Relaxed structures from a DFT study of C on Mg's site in Mg3CdTe4 (P-43m)

They can include metastable forms and reference structures, such as a clean host or a free molecule. Learned potentials proposed many of the starting structures, and made any amorphous part.

A periodic cell (CCd6Mg17Te24, charge +2), relaxed in r2SCAN+rVV10:
48
Lattice="6.4584 -6.4584 6.4584 6.4584 -6.4584 -6.4584 6.4584 12.9167 0" pbc="T T T"
Te 8.067 1.669 -4.76
Te 11.312 4.782 -4.76
Te 7.767 -4.546 -4.498
Mg 9.653 -0.071 -3.321
Mg 9.729 6.524 -3.318
C 6.457 -3.233 -3.196
Mg 12.978 3.13 -3.226
Mg 9.625 -6.432 -3.096
Te 5.154 -4.535 -1.881
Te 7.766 -1.932 -1.89
Te 14.577 -1.666 -1.666
Te 11.248 1.542 -1.688
Te 8.132 4.909 -1.687
Te 11.349 -4.929 -1.561
Te 1.575 -1.54 -1.563
Te 4.763 1.727 -1.564
Te 14.623 4.725 -1.559
Cd 6.572 -6.443 -0.053
Mg 9.651 -3.354 -0.056
Mg 3.266 -3.114 -0.052
Cd 6.35 -0.028 -0.061
Mg 9.688 3.225 -0.096
Mg 16.148 -3.233 0.011
Cd 12.927 -0.032 -0.046
Cd 6.455 6.482 -0.044
Cd 13.066 -6.524 0.075
Cd 19.24 0.052 0.08
Mg 16.223 3.106 0.1
Mg 3.162 3.34 0.099
Te 11.201 -1.649 1.52
Te 8.098 1.561 1.498
Te 11.276 4.891 1.5
Te 8.171 8.102 1.526
Te 8.152 -4.895 1.674
Te 4.767 -1.564 1.671
Te 14.49 1.655 1.662
Te 4.89 4.795 1.659
Te 11.615 -8.376 1.962
Mg 6.459 -3.23 3.204
Mg 12.859 -3.132 3.225
Mg 9.702 0.017 3.173
Mg 6.519 3.125 3.217
Mg 12.858 3.325 3.218
Mg 9.677 6.438 3.177
Mg 9.753 -6.486 3.364
Te 8.109 -1.646 4.788
Te 11.262 1.657 4.795
Te 11.28 8.092 4.792

A periodic cell (CCd6Mg17Te24), relaxed in r2SCAN+rVV10:
48
Lattice="6.4584 -6.4584 6.4584 6.4584 -6.4584 -6.4584 6.4584 12.9167 0" pbc="T T T"
Cd 6.451 -6.393 -6.38
Te 11.288 -1.652 -4.821
Te 8.063 1.633 -4.802
Te 11.291 4.812 -4.802
Te 7.882 -4.642 -4.627
Mg 9.601 -6.413 -3.223
C 6.444 -3.235 -3.228
Mg 9.603 -0.088 -3.241
Mg 12.934 3.183 -3.23
Mg 9.75 6.531 -3.236
Te 5.017 -4.638 -1.818
Te 7.877 -1.841 -1.826
Te 14.549 -1.656 -1.659
Te 11.243 1.576 -1.67
Te 8.108 4.862 -1.674
Te 11.291 -4.894 -1.606
Te 1.612 -1.59 -1.602
Te 4.772 1.663 -1.604
Te 14.579 4.777 -1.607
Cd 6.47 -6.399 -0.09
Mg 9.603 -3.272 -0.084
Mg 3.29 -3.215 -0.08
Cd 6.422 -0.085 -0.094
Mg 16.136 -3.235 0.012
Cd 12.909 -0.011 -0.017
Mg 9.674 3.219 -0.038
Cd 6.45 6.458 -0.018
Mg 9.757 -9.7 0.071
Cd 12.914 -6.544 0.072
Mg 3.143 3.228 0.075
Te 8.112 -4.869 1.648
Te 11.22 -1.657 1.564
Te 4.778 -1.611 1.644
Te 8.068 1.578 1.558
Te 14.531 1.642 1.639
Te 11.282 4.86 1.556
Te 8.131 8.1 1.573
Te 11.472 -8.285 1.829
Mg 9.752 -6.52 3.238
Mg 6.447 -3.237 3.211
Mg 12.87 -3.2 3.224
Mg 9.676 -0.004 3.2
Mg 6.458 3.164 3.217
Mg 12.899 3.28 3.217
Mg 9.685 6.449 3.202
Te 8.085 -1.645 4.813
Te 11.267 1.644 4.803
Te 11.278 8.084 4.821

A periodic cell (CCd6Mg17Te24, charge -2), relaxed in r2SCAN+rVV10 with forces of up to 0.17 eV/Å left:
48
Lattice="6.4584 -6.4584 6.4584 6.4584 -6.4584 -6.4584 6.4584 12.9167 0" pbc="T T T"
Mg 8.663 -2.719 -5.308
Te 11.366 4.731 -4.823
Te 11.163 -1.508 -4.744
Te 7.894 -5.216 -4.588
C 7.516 -1.509 -3.896
Mg 9.074 -0.033 -3.466
Mg 9.71 -6.729 -3.308
Mg 9.769 6.371 -3.169
Mg 12.947 3.153 -3.111
Te 11.186 -4.826 -1.827
Te 7.703 -1.903 -1.755
Te 1.847 -1.791 -1.768
Te 4.944 -4.876 -1.741
Te 14.536 -1.587 -1.722
Te 11.078 1.553 -1.748
Te 8.02 4.814 -1.616
Te 4.62 1.864 -1.426
Te 14.769 4.587 -1.436
Mg 9.591 -3.309 -0.158
Cd 6.378 0.077 -0.219
Cd 6.518 -6.499 -0.128
Cd 12.885 -6.242 -0.128
Mg 16.179 -3.127 -0.067
Cd 0.24 -0.229 -0.078
Cd 12.825 0.045 -0.105
Mg 9.664 3.198 -0.008
Cd 6.391 6.466 0.029
Mg 9.859 9.509 -0.044
Mg 10.099 -9.815 0.237
Te 14.382 -4.467 1.508
Te 11.122 -1.608 1.518
Te 8.219 -4.965 1.629
Te 4.986 -1.763 1.59
Te 14.635 1.517 1.585
Te 8.026 1.61 1.611
Te 11.341 4.777 1.594
Te 8.109 8.088 1.63
Te 11.864 -7.986 1.871
Mg 6.393 3.293 3.134
Mg 9.596 -0.022 3.249
Mg 13.008 3.159 3.152
Mg 9.758 6.462 3.182
Mg 9.972 -6.412 3.32
Mg 6.619 -3.301 3.251
Mg 12.677 -3.169 3.293
Te 4.997 -4.954 4.834
Te 11.274 1.648 4.768
Te 8.098 -1.649 4.962

A periodic cell (CCd6Mg17Te24, charge -4), relaxed in r2SCAN+rVV10 with forces of up to 0.14 eV/Å left:
48
Lattice="6.4584 -6.4584 6.4584 6.4584 -6.4584 -6.4584 6.4584 12.9167 0" pbc="T T T"
Cd 6.543 -6.414 -6.332
Te 11.28 4.703 -4.853
Te 8.125 -4.884 -4.65
Te 11.255 -1.606 -4.695
Te 8.139 1.442 -4.706
Mg 9.806 -6.599 -3.358
Mg 13.019 3.125 -3.291
Mg 12.878 -3.311 -3.204
Mg 6.492 3.125 -3.211
Mg 9.75 6.309 -3.136
C 5.012 -1.416 -2.913
Mg 9.621 -0.416 -2.674
Te 7.166 -1.61 -2.126
Te 14.614 4.738 -1.655
Te 11.49 7.784 -1.746
Te 11.29 -4.93 -1.631
Te 14.564 -1.698 -1.611
Te 11.339 1.63 -1.612
Te 8.072 4.744 -1.567
Te 4.81 1.893 -1.406
Mg 4.168 -2.588 -1.334
Mg 9.53 -2.792 -0.581
Cd 6.514 0.056 -0.008
Mg 16.129 3.141 0.007
Mg 9.762 3.214 0.027
Cd 12.818 -6.604 0.09
Cd 6.596 -6.464 0.089
Mg 16.082 -3.381 0.063
Cd 12.892 -0.058 0.057
Mg 3.082 3.269 0.198
Cd 6.512 6.441 0.169
Te 8.389 -4.81 1.516
Te 4.869 -1.798 1.453
Te 8.248 8.134 1.54
Te 11.631 -8.663 1.56
Te 11.312 -1.769 1.619
Te 14.578 1.531 1.71
Te 8.193 1.595 1.689
Te 11.336 4.777 1.69
Mg 6.559 -3.359 3.06
Mg 9.768 -0.145 3.242
Mg 9.659 6.458 3.206
Mg 12.945 3.179 3.303
Mg 9.976 -6.413 3.369
Te 4.875 -4.873 4.79
Te 8.07 -1.701 4.776
Te 14.469 4.9 4.781
Te 11.297 1.538 4.867

A periodic cell (CCd6Mg17Te24, charge -3, net moment 1 μB), relaxed in r2SCAN+rVV10 with forces of up to 0.10 eV/Å left:
48
Lattice="6.4584 -6.4584 6.4584 6.4584 -6.4584 -6.4584 6.4584 12.9167 0" pbc="T T T"
Cd 6.516 -6.446 -6.26
Te 11.247 4.706 -4.778
Te 8.157 -4.878 -4.678
Te 11.255 -1.609 -4.742
Mg 9.753 -6.624 -3.382
Mg 13.026 3.118 -3.271
Mg 12.893 -3.248 -3.195
C 4.447 -1.459 -3.187
Mg 6.447 3.167 -3.22
Mg 9.581 -0.047 -3.127
Mg 9.719 6.383 -3.133
Te 5.089 -5.081 -1.819
Te 11.257 -4.895 -1.683
Te 7.984 -1.729 -1.696
Te 14.581 -1.667 -1.614
Te 11.296 1.607 -1.623
Te 14.663 4.695 -1.617
Te 8.05 4.768 -1.587
Te 4.865 1.743 -1.477
Te 7.982 11.245 -1.467
Mg 4.308 -2.517 -1.369
Mg 9.631 -3.218 -0.111
Mg 9.844 -9.742 0.026
Cd 12.742 -6.644 -0.029
Mg 16.143 -3.327 0.027
Cd 6.575 -0.019 0.005
Cd 12.963 0.007 0.031
Mg 9.716 3.215 0.02
Cd 12.941 6.347 -0.007
Mg 3.167 3.175 0.137
Cd 6.535 6.476 0.168
Te 4.866 -1.787 1.446
Te 8.256 8.154 1.544
Te 11.849 -8.689 1.608
Te 8.154 -4.884 1.581
Te 14.478 -4.916 1.605
Te 11.298 -1.69 1.587
Te 8.148 1.636 1.707
Te 14.608 1.612 1.684
Te 11.311 4.75 1.692
Mg 6.469 -3.304 3.136
Mg 9.723 -0.086 3.244
Mg 9.663 6.476 3.185
Mg 12.973 3.211 3.325
Mg 9.583 -6.363 3.443
Te 8.116 -1.725 4.777
Te 11.353 7.988 4.805
Te 11.307 1.537 4.858

A periodic cell (CCd6Mg17Te24, charge -1, net moment 1 μB), relaxed in r2SCAN+rVV10 with forces of up to 0.22 eV/Å left:
48
Lattice="6.4584 -6.4584 6.4584 6.4584 -6.4584 -6.4584 6.4584 12.9167 0" pbc="T T T"
Mg 8.772 -2.69 -5.47
Te 11.247 -1.587 -4.782
Te 11.374 4.752 -4.8
Te 7.863 -5.071 -4.571
C 7.462 -1.667 -3.888
Mg 9.303 -0.128 -3.4
Mg 9.647 -6.656 -3.298
Mg 9.799 6.415 -3.154
Mg 12.948 3.148 -3.123
Te 11.186 -4.817 -1.818
Te 4.943 -4.788 -1.74
Te 7.687 -1.753 -1.742
Te 1.792 -1.731 -1.73
Te 14.572 -1.649 -1.674
Te 11.129 1.521 -1.733
Te 8.06 4.802 -1.644
Te 4.585 1.912 -1.458
Te 14.708 4.652 -1.455
Cd 12.876 -6.264 -0.154
Mg 9.623 -3.288 -0.146
Cd 12.881 0.019 -0.089
Cd 6.184 0.142 -0.08
Cd 12.907 6.462 -0.115
Mg 16.212 -3.19 -0.011
Cd 0.187 -0.147 -0.038
Mg 9.671 3.174 -0.03
Cd 6.435 6.455 -0.013
Mg 9.787 9.523 -0.047
Mg 9.978 -9.837 0.133
Te 11.189 -1.643 1.516
Te 8.201 -4.933 1.598
Te 14.457 -4.646 1.562
Te 4.9 -1.756 1.618
Te 14.636 1.537 1.611
Te 8.053 1.552 1.584
Te 11.319 4.772 1.58
Te 8.1 8.06 1.641
Te 11.823 -8.011 1.865
Mg 6.591 -3.298 3.229
Mg 9.667 -0.04 3.232
Mg 6.466 3.237 3.155
Mg 12.998 3.195 3.156
Mg 9.736 6.422 3.188
Mg 9.914 -6.393 3.339
Mg 12.759 -3.222 3.274
Te 4.96 -4.936 4.805
Te 11.299 1.638 4.768
Te 8.082 -1.627 4.908

A periodic cell (CCd6Mg17Te24, charge +1, net moment 1 μB), relaxed in r2SCAN+rVV10 with forces of up to 0.18 eV/Å left:
48
Lattice="6.4584 -6.4584 6.4584 6.4584 -6.4584 -6.4584 6.4584 12.9167 0" pbc="T T T"
Cd 6.39 -6.374 -6.366
Te 8.064 1.65 -4.779
Te 11.302 4.801 -4.781
Te 7.82 -4.572 -4.548
Mg 9.625 -0.091 -3.284
Mg 9.754 6.547 -3.284
Mg 9.61 -6.403 -3.16
C 6.452 -3.226 -3.213
Mg 12.965 3.158 -3.238
Te 5.1 -4.567 -1.875
Te 7.82 -1.894 -1.875
Te 14.563 -1.657 -1.666
Te 11.246 1.562 -1.691
Te 8.134 4.893 -1.694
Te 11.329 -4.908 -1.58
Te 4.767 1.702 -1.586
Te 14.605 4.761 -1.593
Cd 6.528 -6.401 -0.082
Mg 9.629 -3.301 -0.079
Mg 3.294 -3.152 -0.087
Cd 6.381 -0.074 -0.095
Mg 9.69 3.226 -0.073
Mg 16.139 -3.233 0.011
Cd 12.92 -0.013 -0.033
Cd 6.465 6.474 -0.038
Mg 9.764 -9.738 0.09
Cd 12.976 -6.548 0.092
Mg 3.144 3.284 0.097
Te 11.215 -1.651 1.542
Te 8.085 1.562 1.51
Te 11.285 4.889 1.525
Te 8.168 8.114 1.538
Te 14.512 1.661 1.648
Te 4.868 4.801 1.642
Te 8.143 -4.87 1.661
Te 4.768 -1.585 1.664
Te 11.544 -8.343 1.912
Mg 6.46 -3.225 3.21
Mg 12.87 -3.163 3.228
Mg 9.689 0.009 3.184
Mg 6.498 3.142 3.208
Mg 12.882 3.313 3.221
Mg 9.684 6.454 3.189
Mg 9.761 -6.501 3.298
Te 4.819 -4.815 4.804
Te 8.101 -1.638 4.807
Te 11.264 1.654 4.797
Te 8.05 -8.001 4.877

A periodic cell (CCd6Mg17Te24, charge -3, net moment 1 μB), relaxed in r2SCAN+rVV10 with forces of up to 0.14 eV/Å left:
48
Lattice="6.4584 -6.4584 6.4584 6.4584 -6.4584 -6.4584 6.4584 12.9167 0" pbc="T T T"
Cd 6.585 -6.473 -6.305
C 8.536 -3.251 -4.974
Te 11.406 -1.451 -4.825
Te 8.077 1.421 -4.774
Te 11.249 4.747 -4.755
Te 7.455 -4.846 -4.242
Mg 8.59 -1.394 -3.967
Mg 9.469 -6.4 -3.17
Mg 12.872 -3.108 -3.217
Mg 6.523 3.13 -3.218
Mg 9.75 6.481 -3.121
Mg 12.804 3.175 -3.028
Te 11.158 -4.705 -1.68
Te 11.12 1.493 -1.663
Te 11.335 -11.289 -1.551
Te 1.682 -1.623 -1.585
Te 4.829 1.618 -1.626
Te 8.118 4.801 -1.619
Te 14.568 -1.653 -1.507
Te 14.493 4.79 -1.477
Te 11.188 8.161 -1.528
Te 7.802 -1.821 -1.387
Cd 12.724 -6.407 -0.07
Mg 3.363 3.409 -0.102
Cd 6.367 -6.347 0.027
Cd 12.871 0.121 -0.006
Mg 9.781 3.215 -0.009
Cd 6.599 6.543 0.036
Mg 9.785 -9.625 0.11
Mg 16.114 -3.355 0.124
Mg 3.246 -3.216 0.12
Mg 9.629 -3.136 0.08
Cd 6.49 0.056 0.096
Te 11.421 -8.13 1.713
Te 8.094 -4.834 1.732
Te 11.36 -1.631 1.699
Te 14.595 1.638 1.682
Te 8.105 1.757 1.692
Te 11.282 4.843 1.712
Te 4.739 -1.518 1.769
Te 8.109 8.165 1.801
Mg 9.768 -6.525 3.187
Mg 9.724 0.07 3.193
Mg 6.436 -3.179 3.262
Mg 12.976 3.266 3.263
Mg 9.698 6.463 3.347
Te 8.067 -1.483 4.73
Te 11.335 1.67 4.851

A periodic cell (CCd6Mg17Te24, charge -4), relaxed in r2SCAN+rVV10 with forces of up to 0.19 eV/Å left:
48
Lattice="6.4584 -6.4584 6.4584 6.4584 -6.4584 -6.4584 6.4584 12.9167 0" pbc="T T T"
Te 11.169 4.76 -4.792
C 8.909 -3.903 -4.576
Te 8.198 1.337 -4.632
Te 7.077 -5.042 -4.436
Mg 8.727 -1.95 -3.844
Mg 9.626 -5.619 -3.556
Mg 12.887 -3.114 -3.189
Mg 6.591 3.122 -3.24
Mg 9.777 6.55 -3.133
Mg 12.859 3.376 -2.999
Te 4.842 1.633 -1.677
Te 11.196 1.604 -1.668
Te 17.634 1.716 -1.721
Te 8.178 -7.901 -1.603
Te 8.123 4.85 -1.617
Te 11.338 -4.705 -1.511
Te 14.579 -1.627 -1.515
Te 11.156 8.216 -1.455
Te 7.867 -1.823 -1.293
Mg 9.726 -9.521 0.044
Cd 6.429 -6.342 -0.036
Cd 12.873 0.143 -0.02
Mg 9.753 3.221 0.002
Cd 6.521 6.564 -0.003
Cd 12.86 -6.45 0.085
Mg 9.69 -3.176 0.147
Cd 6.435 0.068 0.079
Mg 3.312 3.133 0.11
Mg 16.031 -3.383 0.172
Mg 3.203 -3.14 0.169
Te 4.958 4.949 1.616
Te 11.429 -8.177 1.747
Te 11.398 -1.603 1.73
Te 8.11 1.712 1.717
Te 14.595 1.678 1.653
Te 11.267 4.879 1.673
Te 8.069 -4.813 1.774
Te 4.658 -1.375 1.788
Te 7.997 8.217 1.757
Mg 9.781 -6.527 3.164
Mg 6.378 -3.085 3.218
Mg 12.92 3.255 3.215
Mg 9.604 6.491 3.237
Mg 9.681 -0.012 3.26
Te 8.116 -8.112 4.797
Te 11.263 1.693 4.835
Te 8.107 -1.634 4.854
Cd 12.849 6.419 6.323

A periodic cell (CCd6Mg17Te24, charge -3, net moment 1 μB), relaxed in r2SCAN+rVV10 with forces of up to 0.25 eV/Å left:
48
Lattice="6.4584 -6.4584 6.4584 6.4584 -6.4584 -6.4584 6.4584 12.9167 0" pbc="T T T"
Te 11.147 4.755 -4.775
Te 8.176 1.311 -4.657
Te 6.972 -4.739 -4.573
C 8.864 -3.88 -4.548
Mg 8.821 -1.838 -3.816
Mg 9.547 -5.718 -3.566
Mg 12.952 -3.139 -3.178
Mg 6.589 3.104 -3.229
Mg 9.707 6.548 -3.141
Mg 12.839 3.332 -3.033
Te 8.131 -7.812 -1.738
Te 11.19 1.577 -1.678
Te 11.279 -4.688 -1.589
Te 1.67 -1.669 -1.625
Te 4.869 1.597 -1.638
Te 17.67 1.68 -1.63
Te 8.125 4.817 -1.601
Te 14.593 -1.632 -1.502
Te 11.159 8.193 -1.51
Te 7.817 -1.894 -1.326
Mg 9.68 -9.449 -0.047
Cd 12.822 -6.409 0.024
Cd 6.414 -6.327 -0.034
Cd 12.875 0.142 -0.012
Mg 9.778 3.198 0.017
Cd 6.563 6.574 -0.011
Mg 9.687 -3.165 0.142
Cd 6.494 0.033 0.095
Mg 16.04 -3.406 0.159
Mg 3.251 -3.17 0.161
Mg 3.437 3.114 0.157
Te 14.596 1.726 1.612
Te 5.007 4.942 1.636
Te 11.296 -8.051 1.681
Te 11.404 -1.626 1.731
Te 8.154 1.662 1.74
Te 11.285 4.881 1.67
Te 8.034 -4.777 1.769
Te 4.679 -1.39 1.791
Te 8.04 8.202 1.765
Mg 9.705 -6.463 3.203
Mg 12.923 3.255 3.22
Mg 6.376 -3.102 3.288
Mg 9.704 -0.067 3.312
Mg 9.643 6.482 3.27
Te 11.284 1.677 4.843
Te 8.129 -1.682 4.945
Cd 12.872 6.3 6.414

A periodic cell (CCd12Mg35Te48, charge +2), relaxed in r2SCAN+rVV10:
96
Lattice="6.4584 12.9167 6.4584 6.4584 6.4584 -12.9167 -6.4584 12.9167 -6.4584" pbc="T T T"
Te 1.319 21.286 -17.412
Mg 3.253 12.882 -16.091
Mg 3.182 19.408 -15.994
Te 4.869 14.472 -14.452
Te 1.651 17.669 -14.507
Te 4.853 21.003 -14.51
Te 4.758 27.384 -14.528
Cd 0.005 12.89 -12.863
Mg -3.205 16.151 -12.929
Cd 0.126 19.398 -12.916
Cd 6.507 19.352 -12.853
Mg 3.189 22.506 -12.929
Cd 6.459 25.81 -12.885
Mg 3.281 9.602 -12.82
Mg 3.272 16.089 -12.832
Te -1.591 17.787 -11.337
Te 4.775 24.153 -11.316
Te 1.685 14.471 -11.2
Te 8.113 14.585 -11.221
Te 4.834 17.746 -11.242
Te 1.638 21.02 -11.216
Te 8.11 21.03 -11.248
Te 8.099 27.423 -11.23
Te 5.158 11.013 -10.955
Mg 3.283 6.515 -9.753
C 6.461 9.683 -9.651
Mg 9.692 19.377 -9.671
Mg 3.234 25.795 -9.677
Mg -0.057 9.709 -9.64
Mg -3.268 12.939 -9.623
Mg -0.015 16.132 -9.649
Mg 6.484 16.199 -9.636
Mg 3.25 19.365 -9.624
Mg 0.011 22.611 -9.61
Mg 6.471 22.616 -9.65
Mg 6.467 28.999 -9.645
Mg 3.272 12.873 -9.539
Te 5.156 8.381 -8.33
Te 7.762 10.995 -8.334
Te 4.827 14.598 -8.067
Te 1.617 17.739 -8.059
Te 4.822 21.041 -8.055
Te 4.83 27.42 -8.069
Te 1.579 11.303 -8.042
Te -1.723 14.591 -7.985
Te 8.117 17.772 -8.037
Te 1.645 24.205 -8.049
Te 8.159 24.168 -7.983
Cd 0.013 6.48 -6.465
Mg 3.271 9.802 -6.478
Cd 6.353 12.895 -6.458
Mg -3.261 9.696 -6.386
Cd -0.055 12.952 -6.379
Mg 9.673 16.113 -6.447
Mg 3.207 16.178 -6.394
Mg -3.281 16.253 -6.362
Cd 0.029 19.407 -6.414
Cd 6.435 19.384 -6.435
Cd 12.79 19.416 -6.38
Mg 3.219 22.612 -6.402
Te 1.696 8.135 -4.882
Te 8.089 14.469 -4.861
Te 4.833 11.274 -4.762
Te 1.64 14.543 -4.785
Te -1.596 17.727 -4.769
Te 11.283 17.69 -4.771
Te 4.836 17.751 -4.781
Te 8.066 21.039 -4.764
Te 4.788 24.226 -4.762
Te -1.712 11.334 -4.739
Te 1.623 21.038 -4.746
Mg 0.021 3.249 -3.252
Mg 3.268 6.493 -3.255
Mg 0.002 9.674 -3.204
Mg 3.237 12.943 -3.169
Mg 0.041 16.136 -3.169
Mg 6.512 16.155 -3.231
Mg 3.229 19.384 -3.186
Mg -0.029 22.612 -3.14
Te 1.664 4.834 -1.65
Te 4.826 8.082 -1.599
Te 1.643 11.27 -1.612
Te 4.865 14.582 -1.62
Te 1.653 17.739 -1.594
Te 8.176 17.816 -1.649
Te 4.792 21.039 -1.581
Te 1.588 24.269 -1.5
Mg 3.269 9.709 0.023
Cd 6.471 12.935 0.028
Mg 3.258 16.15 0.026
Cd 0.139 6.429 0.072
Te 8.121 14.578 1.646
Te 4.852 17.765 1.641
Te 4.848 11.293 1.676
Mg 3.193 6.397 3.181
Te 4.839 14.594 4.829

A periodic cell (CCd12Mg35Te48), relaxed in r2SCAN+rVV10:
96
Lattice="6.4584 12.9167 6.4584 6.4584 6.4584 -12.9167 -6.4584 12.9167 -6.4584" pbc="T T T"
Te 1.441 21.193 -17.546
Mg 3.237 12.901 -16.129
Mg 3.148 19.429 -16.136
Te 1.629 17.717 -14.55
Te 4.774 27.417 -14.558
Te 4.847 14.508 -14.512
Cd 0.007 19.441 -12.992
Mg 3.153 22.59 -12.99
Cd 0.006 12.908 -12.908
Mg 3.234 16.125 -12.906
Mg -3.213 16.155 -12.935
Cd 6.441 25.822 -12.915
Cd 6.455 6.532 -12.832
Mg 3.309 9.69 -12.835
Cd 6.464 12.846 -12.838
Te 1.665 14.506 -11.256
Te 8.093 14.554 -11.265
Te 4.823 17.748 -11.282
Te -1.609 17.77 -11.329
Te 1.631 21.012 -11.279
Te 4.787 24.167 -11.326
Te 8.083 27.442 -11.27
Te 5.027 11.105 -11.08
Mg 3.307 6.53 -9.691
Mg -0.011 9.699 -9.675
C 6.456 9.68 -9.68
Mg 9.609 12.839 -9.683
Mg -3.249 12.929 -9.661
Mg 3.297 12.853 -9.675
Mg -0.013 16.138 -9.691
Mg 6.466 16.166 -9.681
Mg 3.229 19.378 -9.68
Mg 9.696 19.387 -9.675
Mg 6.459 22.622 -9.684
Mg 3.223 25.814 -9.709
Mg 6.449 29.044 -9.689
Te 5.018 8.278 -8.27
Te 7.882 11.09 -8.278
Te 1.626 11.293 -8.084
Te 4.824 14.564 -8.099
Te 1.624 17.742 -8.087
Te 8.1 17.755 -8.079
Te 4.823 21.024 -8.085
Te 1.634 24.199 -8.085
Te 4.822 27.442 -8.103
Te -1.687 14.581 -8.049
Te 8.128 24.176 -8.045
Cd 0.02 6.47 -6.475
Mg 3.3 9.702 -6.527
Cd 6.446 12.846 -6.535
Mg 9.682 16.133 -6.457
Mg -3.25 9.695 -6.433
Cd -0.024 12.926 -6.447
Mg -3.31 16.156 -6.38
Mg 3.23 16.154 -6.449
Cd -0.005 19.381 -6.441
Cd 6.464 19.391 -6.447
Mg 3.224 22.61 -6.44
Te 1.671 8.12 -4.872
Te 8.08 14.501 -4.871
Te -1.677 11.313 -4.795
Te 4.826 11.28 -4.819
Te 1.639 14.548 -4.82
Te -1.639 17.732 -4.808
Te 11.28 17.731 -4.819
Te 4.83 17.751 -4.812
Te 1.623 21.024 -4.795
Te 8.099 21.029 -4.805
Te 4.81 24.214 -4.803
Mg 3.238 6.465 -3.252
Mg 0.009 3.24 -3.233
Mg -0.006 9.678 -3.234
Mg 6.457 9.687 -3.218
Mg 3.236 12.922 -3.22
Mg 0.009 16.143 -3.223
Mg 6.496 16.146 -3.246
Mg 3.229 19.383 -3.215
Mg -0.022 22.606 -3.183
Te 8.14 17.78 -1.662
Te 1.643 4.833 -1.641
Te 4.819 8.092 -1.627
Te 1.634 11.281 -1.631
Te -1.643 14.55 -1.646
Te 4.841 14.569 -1.637
Te 1.637 17.739 -1.627
Te 4.811 21.029 -1.618
Te 1.606 24.236 -1.577
Mg 3.231 9.689 0.012
Cd 0.002 12.925 0.002
Cd 6.464 12.925 0.008
Mg 3.241 16.152 0.005
Te 4.83 11.289 1.645
Te 1.641 14.56 1.641
Te 8.105 14.569 1.629
Te 4.845 17.754 1.623
Te 4.837 14.57 4.831

A periodic cell (CCd12Mg35Te48, charge -2), relaxed in r2SCAN+rVV10 with forces of up to 0.12 eV/Å left:
96
Lattice="6.4584 12.9167 6.4584 6.4584 6.4584 -12.9167 -6.4584 12.9167 -6.4584" pbc="T T T"
Te 1.356 20.672 -17.453
Te 4.554 27.341 -14.662
Te 4.699 14.653 -14.607
Te 1.587 17.679 -14.47
Mg 3.192 22.51 -13.051
Cd -0.133 19.448 -13.003
Cd 6.301 25.85 -13.009
Cd 0.091 12.836 -12.851
Mg -3.157 16.096 -12.858
Cd 6.439 19.395 -12.895
Mg 3.156 16.139 -12.815
Mg 3.647 9.676 -12.645
Te 1.587 21.031 -11.307
Te 4.788 24.117 -11.321
Te 8.03 27.381 -11.308
Te 1.701 14.446 -11.153
Te -1.576 17.702 -11.232
Te 4.744 17.825 -11.248
Te 8.089 21.015 -11.238
Te 5.376 11.443 -11
C 7.489 11.453 -10.308
Mg 9.078 12.859 -9.854
Mg 6.434 16.297 -9.67
Mg 3.249 25.773 -9.673
Mg 9.652 25.787 -9.675
Mg 6.456 29.019 -9.667
Mg 3.32 6.429 -9.583
Mg 0.085 9.695 -9.62
Mg -3.159 12.914 -9.557
Mg 3.414 12.895 -9.552
Mg -0.063 16.003 -9.574
Mg 3.146 19.445 -9.638
Mg 9.713 19.411 -9.625
Mg 6.509 22.65 -9.609
Te 4.826 8.192 -8.167
Te 7.689 10.876 -8.189
Te 1.581 17.747 -8.068
Te 1.7 11.297 -8.02
Te 4.904 14.654 -8.019
Te 8.099 17.803 -8.027
Te 4.818 21.055 -8.049
Te 1.623 24.195 -8.041
Te 4.876 27.364 -8.045
Te -1.819 14.669 -7.91
Te 8.283 24.092 -7.92
Cd -0.069 12.998 -6.573
Cd 6.502 12.816 -6.534
Cd 0.067 6.393 -6.423
Mg 3.25 9.563 -6.424
Mg 9.644 16.075 -6.443
Mg 3.235 16.22 -6.421
Cd -0.124 19.305 -6.396
Cd 6.528 19.5 -6.389
Mg 3.202 22.602 -6.374
Mg -4.31 16.677 -5.277
Te -1.573 11.223 -4.888
Te 1.598 14.606 -4.856
Te 4.779 11.297 -4.808
Te 8.07 14.461 -4.8
Te 11.229 17.626 -4.811
Te 4.883 17.792 -4.796
Te 1.596 20.945 -4.803
Te 4.85 24.165 -4.757
Te 1.665 7.997 -4.724
Te -1.771 17.796 -4.695
Te 8.232 21.057 -4.747
Mg -3.246 12.753 -3.268
Mg 3.2 12.985 -3.278
Mg -0.068 16.178 -3.253
Mg 0.017 9.675 -3.246
Mg 6.443 9.718 -3.237
Mg 6.475 16.115 -3.219
Mg 3.232 19.362 -3.187
Mg -0.122 22.471 -3.209
Mg 0.063 3.24 -3.11
Mg 3.256 6.341 -3.116
Te 1.609 11.361 -1.685
Te -1.639 14.47 -1.702
Te 1.64 24.021 -1.702
Te 4.827 8.111 -1.624
Te 4.807 14.562 -1.611
Te 1.606 17.73 -1.613
Te 8.138 17.653 -1.602
Te 4.893 20.956 -1.607
Te 1.623 4.827 -1.442
Cd -0.014 6.713 -0.077
Mg 3.304 9.86 -0.085
Cd 6.502 12.988 0.049
Mg 3.222 16.161 0.037
Mg 3.239 22.524 0.02
Cd 0.107 25.637 0.015
Te 1.583 8.45 1.499
Te 4.862 11.341 1.671
Te 8.144 14.553 1.721
Te 4.857 17.703 1.689
Te 4.927 14.484 4.9
